r2SCAN meta-GGA gives a Va(Ta) (q = 0) center in GaSn2TaO6 (gallium tin tantalum oxide) (space group R3) (remark: unsure) a total magnetic moment difference (cell with one vacancy minus perfect cell) of 0.00 μB. HSE06 hybrid DFT gives Y2HfS5 (yttrium hafnium sulfide) (space group C2/c) a computed lowest direct bandgap of 2.93 eV and a computed fundamental gap including spin–orbit effects of 2.66 eV. r2SCANh predicts that Ti8SnSi15O48 (space group P1) has a cell volume per atom of 11.7 Å³/atom. r2SCAN meta-GGA predicts that Ti2RuIr2Si2 (titanium ruthenium iridium silicide) (space group I-42d) has a shear elastic modulus of 114 GPa and a Young modulus of 293 GPa. r2SCAN meta-GGA predicts that K2BaGe4B14N14 (space group P3) has a calculated density of 2.59 g/cm³, an E_hull (compound itself excluded from the hull) of 40 meV/atom and a cohesive energy of 6.09 eV atom⁻¹. r2SCAN meta-GGA gives the (01-11) surface plane of Au2Zn intermetallic (space group P-3m1) an electron work function of 4.92 eV. HSE06 hybrid DFT predicts that Cu2CdSiTe2S2 (space group C2) has a magnetic moment of 0.00 Bohr magnetons per atom. r2SCAN meta-GGA predicts that the (10-13) surface of ZrIrAs (space group P63mc) has a surface energy of 1.81 J m-2. HSE06 hybrid DFT gives Mn8Fe3H22 (manganese iron hydride) (space group P-43m) a computed lowest direct bandgap of 2.22 eV. r2SCAN meta-GGA predicts that Mg3Cr2O9 (magnesium chromium oxide) (space group Cmcm) has a cell volume per atom of 13.8 Å³/atom. r2SCAN+rVV10 gives the (10-10) surface of ScIn3P4 (space group P63mc) a surface energy of 0.74 J m-2. r2SCAN meta-GGA predicts that Cd15ZnSe16S16 (space group P1) has a calculated density of 5.36 g/cm³, an E_hull (compound itself excluded from the hull) of 85 meV/atom and a cohesive energy of 2.65 eV atom⁻¹. r2SCAN meta-GGA gives Al2GeO5 (space group Pnma) a formation enthalpy of -2.73 eV atom⁻¹. r2SCAN meta-GGA predicts that KNa2Ba2H5Br2 (space group I4/mmm) has a shear elastic modulus of 15 GPa and a Young modulus of 38 GPa. r2SCAN meta-GGA gives RbNaDy2O4 (rubidium sodium dysprosium oxide) (space group R-3m) a formation enthalpy of -3.02 eV atom⁻¹. the study of adsorption in HSE06 (starting from r2SCAN's structures) gives the (110) surface plane of Zn3MoN4 (zinc molybdenum nitride) (space group P-43m) (slab: large) a H adsorption energy (HSE06) of -0.31 eV. HSEsol predicts that GdZr6WO16 (space group I422) has a magnetic moment of 0.00 Bohr magnetons per atom. r2SCAN+U predicts that perovskite Mn2CrSbO6(10-2) surface has a surface energy of 1.32 J m-2. HSE06 hybrid DFT predicts that CaBe2N2 (calcium beryllium nitride) (space group I4/mcm) has a computed bandgap energy of 3.68 eV. r2SCAN+U predicts that Ca7Mn8Si17O48(1-10) surface (space group P1) (remark: may be polar) has a surface energy of 0.94 J m-2. HSEsol gives Ag16Mg7PdSi8Se32 (space group P1) a formation enthalpy of -0.57 eV atom⁻¹. HSE06 hybrid DFT gives NaCu3Hf2O6 (sodium copper hafnium oxide) (space group C2/m) a computed bandgap energy of 3.64 eV. r2SCANh gives Zn15Ti16OsO48 (space group R3) a computed fundamental gap including spin–orbit effects of 1.65 eV, a calculated density of 5.49 g/cm³ and an E_hull (compound itself excluded from the hull) of 36 meV/atom. r2SCAN meta-GGA predicts that Zr6ON6 (space group P3m1) has a calculated density of 6.84 g/cm³, an E_hull (compound itself excluded from the hull) of 78 meV/atom and a DOS at E_F of 0.02 per eV per atom.